Calculated properties

r²SCAN run on Y3ZrN4 (Cmmm) finished: colour CIELAB (L*) = 39, colour CIELAB (a*) = -9, colour CIELAB (b*) = -25, colour CIELAB (C*) = 27
r²SCAN run on SrLa3Co (Cmmm) finished: colour CIELAB (L*) = 80, colour CIELAB (a*) = -3, colour CIELAB (b*) = 0.00, colour CIELAB (C*) = 3
r²SCAN run on Nb4SnSiC2 (P-6m2) finished: colour CIELAB (L*) = 77, colour CIELAB (a*) = 1, colour CIELAB (b*) = 5, colour CIELAB (C*) = 5
r²SCAN run on Nb3AlB4 (Pmmm) finished: colour CIELAB (L*) = 77, colour CIELAB (a*) = 1, colour CIELAB (b*) = -3, colour CIELAB (C*) = 3
r²SCAN run on ZrCu7Ga5 (Imm2) finished: colour CIELAB (L*) = 79, colour CIELAB (a*) = 5, colour CIELAB (b*) = 2, colour CIELAB (C*) = 5
r²SCAN run on TiAuB (Cmcm) finished: colour CIELAB (L*) = 76, colour CIELAB (a*) = 1, colour CIELAB (b*) = 3, colour CIELAB (C*) = 3
r²SCAN run on MoMnRhGe (F-43m) finished: colour CIELAB (L*) = 79, colour CIELAB (a*) = 0.00, colour CIELAB (b*) = 2, colour CIELAB (C*) = 2
r²SCAN run on Ta14NbMo (Cmmm) finished: colour CIELAB (L*) = 71, colour CIELAB (a*) = 6, colour CIELAB (b*) = -3, colour CIELAB (C*) = 6